Simulation summary

r2SCAN+rVV10 gives Sr2ScAg3Sb4 (P-4m2) a density of states at the Fermi level with spin-orbit coupling of 0.41 per eV per atom.